DFT results

* B₂EuS₄ (P2₁/c): r²SCAN Λ_50 at room temperature (phonon BTE, r2SCAN) 22.0 nm, relative weight of four-phonon processes in the scattering of heat-conducting phonons at room temperature (r2SCAN Boltzmann transport) 7.7 %
* AlCrMgS₄ (Imma): r2SCAN+rVV10 Λ_50 at room temperature (phonon BTE, r2SCAN) 109.7 nm, relative weight of four-phonon processes in the scattering of heat-conducting phonons at room temperature (r2SCAN Boltzmann transport) 3.9 %
* F₆NiPt (R3̄): r²SCAN Λ_50 at room temperature (phonon BTE, r2SCAN) 38.1 nm, relative weight of four-phonon processes in the scattering of heat-conducting phonons at room temperature (r2SCAN Boltzmann transport) 7.3 %
* NpO₁₂Sm₆ (R3̄): r²SCAN Λ_50 at room temperature (phonon BTE, r2SCAN) 48.1 nm, relative weight of four-phonon processes in the scattering of heat-conducting phonons at room temperature (r2SCAN Boltzmann transport) 8.1 %, fraction of bulk lattice thermal conductivity retained at a grain size of 50 nm at room temperature (r2SCAN) 54.6 %
* CrO₇SbY₂ (Imma): r²SCAN Λ_50 at room temperature (phonon BTE, r2SCAN) 29.6 nm, relative weight of four-phonon processes in the scattering of heat-conducting phonons at room temperature (r2SCAN Boltzmann transport) 14.1 %
* Ca₂MnS₃ (Pnma): r2SCAN+rVV10 Λ_50 at room temperature (phonon BTE, r2SCAN) 9.6 nm, relative weight of four-phonon processes in the scattering of heat-conducting phonons at room temperature (r2SCAN Boltzmann transport) 7.8 %
* CaCoN (P4₂/mmc): r²SCAN Λ_50 at room temperature (phonon BTE, r2SCAN) 25.7 nm, relative weight of four-phonon processes in the scattering of heat-conducting phonons at room temperature (r2SCAN Boltzmann transport) 5.6 %, κ_L(isotopically pure)/κ_L(natural) − 1 (r2SCAN, 300 K) 1.36 %
* defect chalcopyrite manganese thiogallate: r2SCAN+rVV10 Λ_50 at room temperature (phonon BTE, r2SCAN) 111.0 nm, relative weight of four-phonon processes in the scattering of heat-conducting phonons at room temperature (r2SCAN Boltzmann transport) 8.8 %
* Er₂GaSe (Cmcm): r2SCAN+rVV10 Λ_50 at room temperature (phonon BTE, r2SCAN) 84.5 nm, relative weight of four-phonon processes in the scattering of heat-conducting phonons at room temperature (r2SCAN Boltzmann transport) 6.0 %, isotope effect P = κ_pure/κ_nat − 1 on the lattice thermal conductivity at room temperature in vdW-corrected r2SCAN 1.3 %
* Ce₂OS₂ (P2₁/c): r²SCAN Λ_50 at room temperature (phonon BTE, r2SCAN) 39.4 nm, relative weight of four-phonon processes in the scattering of heat-conducting phonons at room temperature (r2SCAN Boltzmann transport) 3.3 %
* Al₄CdMnSe₈ (P4̄): r2SCAN+rVV10 Λ_50 at room temperature (phonon BTE, r2SCAN) 106.5 nm, relative weight of four-phonon processes in the scattering of heat-conducting phonons at room temperature (r2SCAN Boltzmann transport) 10.0 %
* MnO₆SbSr₂ (I4/m): r²SCAN Λ_50 at room temperature (phonon BTE, r2SCAN) 20.0 nm, relative weight of four-phonon processes in the scattering of heat-conducting phonons at room temperature (r2SCAN Boltzmann transport) 10.0 %
* GeSi7O16 (P3121): r²SCAN Λ_50 at room temperature (phonon BTE, r2SCAN) 27.5 nm, relative weight of four-phonon processes in the scattering of heat-conducting phonons at room temperature (r2SCAN Boltzmann transport) 32.0 %
* Mg2NiTa2O8 (C2/c): r²SCAN Λ_50 at room temperature (phonon BTE, r2SCAN) 38.9 nm, relative weight of four-phonon processes in the scattering of heat-conducting phonons at room temperature (r2SCAN Boltzmann transport) 4.7 %, fraction of bulk lattice thermal conductivity retained at a grain size of 50 nm at room temperature (r2SCAN) 57.8 %
* As₄GeHgIn₂ (I4̄2m): r2SCAN+rVV10 Λ_50 at room temperature (phonon BTE, r2SCAN) 56.8 nm, relative weight of four-phonon processes in the scattering of heat-conducting phonons at room temperature (r2SCAN Boltzmann transport) 25.2 %
* AgCuZnSnTe4 (I-4): r2SCAN+rVV10 Λ_50 at room temperature (phonon BTE, r2SCAN) 99.5 nm, 4-phonon to total scattering rate ratio τ_4ph⁻¹/τ_tot⁻¹ for heat-carrying modes at room temperature (r2SCAN with dispersion correction) 22.9 %
* fluorite-type Ga₂Pt (Fm3̄m): r²SCAN Λ_50 at room temperature (phonon BTE, r2SCAN) 16.1 nm, relative weight of four-phonon processes in the scattering of heat-conducting phonons at room temperature (r2SCAN Boltzmann transport) 12.6 %
* HgO₄Ru (P2/c): r2SCAN+rVV10 Λ_50 at room temperature (phonon BTE, r2SCAN) 12.8 nm, relative weight of four-phonon processes in the scattering of heat-conducting phonons at room temperature (r2SCAN Boltzmann transport) 11.0 %
* Bi₈Te₃ (R3̄m): r2SCAN+rVV10 Λ_50 at room temperature (phonon BTE, r2SCAN) 16.6 nm, relative weight of four-phonon processes in the scattering of heat-conducting phonons at room temperature (r2SCAN Boltzmann transport) 22.0 %, isotope effect P = κ_pure/κ_nat − 1 on the lattice thermal conductivity at room temperature in vdW-corrected r2SCAN 0.28 %
* Sc2GaS (Cmcm): r2SCAN+rVV10 Λ_50 at room temperature (phonon BTE, r2SCAN) 53.9 nm, relative weight of four-phonon processes in the scattering of heat-conducting phonons at room temperature (r2SCAN Boltzmann transport) 10.2 %
* HfMoN₂ (Pnma): r²SCAN Λ_50 at room temperature (phonon BTE, r2SCAN) 47.8 nm, relative weight of four-phonon processes in the scattering of heat-conducting phonons at room temperature (r2SCAN Boltzmann transport) 2.7 %
* Bi2S3 (Pnma): r2SCAN+rVV10 Λ_50 at room temperature (phonon BTE, r2SCAN) 15.4 nm, directionally averaged lattice thermal conductivity κ_l at room temperature for a monoisotopic composition (Peierls–Boltzmann equation, r2SCAN) 1.38 W/mK, relative weight of four-phonon processes in the scattering of heat-conducting phonons at room temperature (r2SCAN Boltzmann transport) 9.0 %, max. principal κ_L (300 K, BTE, r2SCAN) 2.28 W/mK
* CaGeN (P4/nmm): r²SCAN Λ_50 at room temperature (phonon BTE, r2SCAN) 12.1 nm, relative weight of four-phonon processes in the scattering of heat-conducting phonons at room temperature (r2SCAN Boltzmann transport) 14.0 %
* hübnerite (manganese tungstate): r2SCAN+rVV10 Λ_50 at room temperature (phonon BTE, r2SCAN) 26.7 nm, relative weight of four-phonon processes in the scattering of heat-conducting phonons at room temperature (r2SCAN Boltzmann transport) 4.4 %
* As₂CaP (P1̄): r²SCAN Λ_50 at room temperature (phonon BTE, r2SCAN) 19.1 nm, relative weight of four-phonon processes in the scattering of heat-conducting phonons at room temperature (r2SCAN Boltzmann transport) 7.5 %
* CuNaS₃Ti (Pnma): r2SCAN+rVV10 Λ_50 at room temperature (phonon BTE, r2SCAN) 17.1 nm, relative weight of four-phonon processes in the scattering of heat-conducting phonons at room temperature (r2SCAN Boltzmann transport) 15.0 %
* silicon monoselenide (Cmc2₁): r2SCAN+rVV10 Λ_50 at room temperature (phonon BTE, r2SCAN) 27.2 nm, relative weight of four-phonon processes in the scattering of heat-conducting phonons at room temperature (r2SCAN Boltzmann transport) 15.2 %
* AlInS₂Se (Cmc2₁): r2SCAN+rVV10 Λ_50 at room temperature (phonon BTE, r2SCAN) 70.5 nm
* CCsEr₆I₁₂ (R3̄): r²SCAN Λ_50 at room temperature (phonon BTE, r2SCAN) 19.1 nm, relative weight of four-phonon processes in the scattering of heat-conducting phonons at room temperature (r2SCAN Boltzmann transport) 15.0 %
* As₇In₈Sb (F4̄3m): r²SCAN Λ_50 at room temperature (phonon BTE, r2SCAN) 324.5 nm, relative weight of four-phonon processes in the scattering of heat-conducting phonons at room temperature (r2SCAN Boltzmann transport) 17.1 %
* AgAsIn₂Te₂ (I4̄m2): r²SCAN Λ_50 at room temperature (phonon BTE, r2SCAN) 37.9 nm, relative weight of four-phonon processes in the scattering of heat-conducting phonons at room temperature (r2SCAN Boltzmann transport) 26.4 %
* AlCr₃Mg₂S₈ (R3̄m): r²SCAN Λ_50 at room temperature (phonon BTE, r2SCAN) 140.7 nm, relative weight of four-phonon processes in the scattering of heat-conducting phonons at room temperature (r2SCAN Boltzmann transport) 4.0 %